According to RPBE, hexagonal BeO in #186 (wurtzite, uniaxial tension along [0001], all other stress components relaxed) has a true axial stress σ$_{t}$ under 10% tensile strain of 25.5 GPa and a true axial stress σ$_{t}$ under 12.5% tensile strain of 15.6 GPa.
At the RPBE level, cubic GaSb in #216 ([100] tensile test under a steady hydrostatic tensile preload of 2 GPa, otherwise free to deform, stress and strain zeroed after preloading) shows a true axial stress σ$_{t}$ under 30% tensile strain of 8.38 GPa, a true axial stress σ$_{t}$ under 32.5% tensile strain of 8.29 GPa and a true axial stress σ$_{t}$ under 35% tensile strain of 8.06 GPa.
According to PBEsol, tetragonal AlTi in #123 (L1₀, uniaxial strain perpendicular to (001), in-plane lattice clamped) has a true axial stress σ$_{t}$ under 1.2% tensile strain of 2.09 GPa and a true axial stress σ$_{t}$ under 3% tensile strain of 5.05 GPa.
According to RPBE, cubic AlCo in #221 (stretched along [111] with all other stress components relaxed to a constant 4 GPa hydrostatic pressure, stress and strain in excess of their hydrostatic values) has a true axial stress σ$_{t}$ under 1% tensile strain of 3.31 GPa, a true axial stress σ$_{t}$ under 2.5% tensile strain of 7.73 GPa, a true axial stress σ$_{t}$ under 5% tensile strain of 13.7 GPa, a true axial stress σ$_{t}$ under 7.5% tensile strain of 18.4 GPa, a true axial stress σ$_{t}$ under 10% tensile strain of 22.0 GPa and a true axial stress σ$_{t}$ under 12.5% tensile strain of 24.5 GPa.
According to PBEsol, an ordered alloy with Rh substituting for 1 of 16 Ru atoms in Ru in #194 (P$\bar{6}$m2 Ru$_{15}$Rh cell, zero net charge, [0001] tensile loading, transverse and shear stresses relaxed) has a true axial stress σ$_{t}$ under 1% tensile strain of 5.86 GPa, a true axial stress σ$_{t}$ under 2.5% tensile strain of 14.1 GPa, a true axial stress σ$_{t}$ under 5% tensile strain of 26.5 GPa, a true axial stress σ$_{t}$ under 7.5% tensile strain of 36.8 GPa, a true axial stress σ$_{t}$ under 8.8% tensile strain of 40.8 GPa and a true axial stress σ$_{t}$ under 10% tensile strain of 43.1 GPa.
According to RPBE, orthorhombic Ag$_{3}$Sn in #59 (Strukturbericht D0_a, b < c < a setting, stretched along [100] under uniaxial stress) has a true axial stress σ$_{t}$ under 1% tensile strain of 0.52 GPa, a true axial stress σ$_{t}$ under 2.5% tensile strain of 1.16 GPa, a true axial stress σ$_{t}$ under 5% tensile strain of 1.82 GPa, a true axial stress σ$_{t}$ under 7.5% tensile strain of 2.01 GPa, a true axial stress σ$_{t}$ under 8.1% tensile strain of 2.08 GPa and a true axial stress σ$_{t}$ under 8.8% tensile strain of 2.12 GPa.
At the RPBE level, hexagonal Si$_{2}$Ti in #180 (C40 structure, uniaxial tension along [0001], all other stress components relaxed) shows a true axial stress σ$_{t}$ under 1% tensile strain of 3.53 GPa, a true axial stress σ$_{t}$ under 2.5% tensile strain of 8.42 GPa, a true axial stress σ$_{t}$ under 5% tensile strain of 15.4 GPa, a true axial stress σ$_{t}$ under 7.5% tensile strain of 21.0 GPa and a true axial stress σ$_{t}$ under 10% tensile strain of 25.3 GPa.
According to PBEsol, tetragonal Al$_{3}$Nb in #139 (D0_22, constant P = 8 GPa, tension ∥ [001], other stress components relaxed, stress and strain relative to the hydrostatically compressed cell) has a true axial stress σ$_{t}$ under 15% tensile strain of 33.3 GPa and a true axial stress σ$_{t}$ under 17.5% tensile strain of 36.0 GPa.
According to RPBE, Al3Sc in Pm-3m (L12 structure, under a constant hydrostatic pressure of 4 GPa, in tension along [111], other stresses relaxed, stress and strain counted from the hydrostatic state) has a true axial stress σ$_{t}$ under 15% tensile strain of 16.4 GPa.
At the r2SCAN level, TaC in Fm-3m (in tension along [110], other stresses relaxed) (remark: past the first instability in r2SCAN) shows a true axial stress σ$_{t}$ under 40% tensile strain of 63.1 GPa, a true axial stress σ$_{t}$ under 42.5% tensile strain of 62.2 GPa and a true axial stress σ$_{t}$ under 45% tensile strain of 61.1 GPa.
According to r2SCAN, an ordered alloy with Si substituting for 1 of 16 Mo atoms in Mo in #229 (Mo$_{15}$Si cell in Pm-3m, no net charge, uniaxial-stress tension in [100], other stress components zero) has a true axial stress σ$_{t}$ under 1% tensile strain of 3.45 GPa, a true axial stress σ$_{t}$ under 2.5% tensile strain of 8.24 GPa, a true axial stress σ$_{t}$ under 5% tensile strain of 15.3 GPa, a true axial stress σ$_{t}$ under 7.5% tensile strain of 20.7 GPa, a true axial stress σ$_{t}$ under 10% tensile strain of 24.6 GPa and a true axial stress σ$_{t}$ under 12.5% tensile strain of 26.3 GPa.
According to RPBE, cubic AlNi in #221 ([100] tensile test under a steady hydrostatic tensile preload of 2 GPa, otherwise free to deform, stress and strain zeroed after preloading) (remark: past the first instability in r2SCAN) has a true axial stress σ$_{t}$ under 55% tensile strain of 33.5 GPa, a true axial stress σ$_{t}$ under 57.5% tensile strain of 33.6 GPa, a true axial stress σ$_{t}$ under 60% tensile strain of 33.5 GPa, a true axial stress σ$_{t}$ under 62.5% tensile strain of 33.2 GPa and a true axial stress σ$_{t}$ under 65% tensile strain of 32.6 GPa.
According to RPBE, tetragonal Si$_{3}$W$_{5}$ in #140 (structure type W$_{5}$Si$_{3}$, tensile axis ∥ [001], other σ$_{ij}$ = 0) (remark: past the first instability in r2SCAN) has a true axial stress σ$_{t}$ under 37.5% tensile strain of 29.7 GPa, a true axial stress σ$_{t}$ under 40% tensile strain of 29.7 GPa, a true axial stress σ$_{t}$ under 42.5% tensile strain of 29.2 GPa and a true axial stress σ$_{t}$ under 45% tensile strain of 28.4 GPa.
According to PBEsol, tetragonal Al$_{3}$Ta in #139 (D0₂₂-type, tensile strain along [111] with all other stress components relaxed) (remark: past the first instability in r2SCAN) has a true axial stress σ$_{t}$ under 15% tensile strain of 20.6 GPa, a true axial stress σ$_{t}$ under 17.5% tensile strain of 21.1 GPa, a true axial stress σ$_{t}$ under 20% tensile strain of 21.4 GPa, a true axial stress σ$_{t}$ under 22.5% tensile strain of 21.7 GPa, a true axial stress σ$_{t}$ under 25% tensile strain of 21.8 GPa and a true axial stress σ$_{t}$ under 27.5% tensile strain of 21.5 GPa.
At the r2SCAN level, an ordered alloy with Cr substituting for 1 of 8 Ti atoms in NTi in #225 (neutral Ti7CrN8 cell of symmetry Fm-3m, in tension along [100], other stresses relaxed) (remark: the magnetic moment jumps along the path) shows a true axial stress σ$_{t}$ under 1% tensile strain of 5.22 GPa, a true axial stress σ$_{t}$ under 2.5% tensile strain of 12.0 GPa, a true axial stress σ$_{t}$ under 5% tensile strain of 20.7 GPa, a true axial stress σ$_{t}$ under 6.2% tensile strain of 23.7 GPa and a true axial stress σ$_{t}$ under 7% tensile strain of 25.1 GPa.
According to RPBE, hexagonal OZn in #186 (wurtzite phase, tensile loading in the [0001] direction under 8 GPa constant confining pressure, remaining stresses relaxed, stress and strain measured from the hydrostatically compressed state) has a true axial stress σ$_{t}$ under 15% tensile strain of 25.8 GPa, a true axial stress σ$_{t}$ under 17.5% tensile strain of 29.3 GPa, a true axial stress σ$_{t}$ under 18.9% tensile strain of 30.0 GPa, a true axial stress σ$_{t}$ under 20% tensile strain of 29.7 GPa, a true axial stress σ$_{t}$ under 20.3% tensile strain of 29.2 GPa and a true axial stress σ$_{t}$ under 20.6% tensile strain of 28.5 GPa.
At the RPBE level, cubic NSc in #225 (tensile axis ∥ [111], all other σ$_{ij}$ = 0) (remark: past the first instability in r2SCAN) shows a true axial stress σ$_{t}$ under 10% tensile strain of 35.8 GPa, a true axial stress σ$_{t}$ under 12.5% tensile strain of 43.5 GPa, a true axial stress σ$_{t}$ under 15% tensile strain of 50.5 GPa, a true axial stress σ$_{t}$ under 17.5% tensile strain of 56.7 GPa, a true axial stress σ$_{t}$ under 20% tensile strain of 62.2 GPa and a true axial stress σ$_{t}$ under 22.5% tensile strain of 66.9 GPa.
According to r2SCAN, tetragonal Si$_{2}$W in #139 (C11b structure, uniaxial tension along [111], all other stress components relaxed) (remark: past the first instability in r2SCAN) has a true axial stress σ$_{t}$ under 12.5% tensile strain of 39.3 GPa, a true axial stress σ$_{t}$ under 15% tensile strain of 41.5 GPa, a true axial stress σ$_{t}$ under 17.5% tensile strain of 42.1 GPa, a true axial stress σ$_{t}$ under 18.1% tensile strain of 41.9 GPa, a true axial stress σ$_{t}$ under 18.8% tensile strain of 41.5 GPa and a true axial stress σ$_{t}$ under 19.4% tensile strain of 40.9 GPa.
At the RPBE level, hexagonal Ge$_{3}$N$_{4}$ in #176 (structure type β-Si$_{3}$N$_{4}$, tensile axis ∥ [10$\bar{1}$0], other σ$_{ij}$ = 0) shows a true axial stress σ$_{t}$ under 23.1% tensile strain of 27.2 GPa.
According to PBEsol, an ordered alloy with Pt on 1 of 16 Cu sites in Cu in Fm-3m (neutral Cu15Pt cell of symmetry Im-3m, in tension along [110], other stresses relaxed) has a true axial stress σ$_{t}$ under 1% tensile strain of 1.50 GPa, a true axial stress σ$_{t}$ under 2.5% tensile strain of 3.33 GPa, a true axial stress σ$_{t}$ under 5% tensile strain of 5.13 GPa, a true axial stress σ$_{t}$ under 6.2% tensile strain of 5.53 GPa, a true axial stress σ$_{t}$ under 7.5% tensile strain of 5.75 GPa and a true axial stress σ$_{t}$ under 8.8% tensile strain of 5.61 GPa.
According to PBEsol, hexagonal NbSi$_{2}$ in #180 (C40 structure, uniaxial tension along [0001], all other stress components relaxed) has a true axial stress σ$_{t}$ under 15% tensile strain of 35.1 GPa.
At the RPBE level, CaO in Fm-3m (in tension along [111], other stresses relaxed) (remark: past the first instability in r2SCAN) shows a true axial stress σ$_{t}$ under 50% tensile strain of 43.1 GPa.
According to RPBE, hexagonal CW in #187 (WC-type phase, hydrostatically compressed to 8 GPa, then stretched along [0001], other stresses kept at their preload values, stress and strain measured from the preloaded state) has a true axial stress σ$_{t}$ under 1% tensile strain of 8.81 GPa, a true axial stress σ$_{t}$ under 2.5% tensile strain of 21.2 GPa, a true axial stress σ$_{t}$ under 5% tensile strain of 39.8 GPa, a true axial stress σ$_{t}$ under 7.5% tensile strain of 55.6 GPa, a true axial stress σ$_{t}$ under 10% tensile strain of 69.2 GPa and a true axial stress σ$_{t}$ under 12.5% tensile strain of 80.8 GPa.
According to PBEsol, cubic RuSi in #221 (tensile axis ∥ [210], all other σ$_{ij}$ = 0) (remark: past the first instability in r2SCAN) has a true axial stress σ$_{t}$ under 7.5% tensile strain of 20.4 GPa, a true axial stress σ$_{t}$ under 10% tensile strain of 24.9 GPa, a true axial stress σ$_{t}$ under 12.5% tensile strain of 27.5 GPa, a true axial stress σ$_{t}$ under 15% tensile strain of 29.0 GPa, a true axial stress σ$_{t}$ under 17.5% tensile strain of 29.4 GPa and a true axial stress σ$_{t}$ under 18.1% tensile strain of 29.3 GPa.